With r²SCAN, we obtain for a (010) film of Zr$_2$O (~8 Å thick, outermost Zr replaced by Ti) a net magnetization of 0.46 μB per atom.
With HISS, we obtain for Fe$_2$YBSi (space group I4mm, No. 107) (remark: doubtful: the run may have ended in a false, metastable or unconverged electronic or spin state) a net magnetization of 1.07 μB per atom.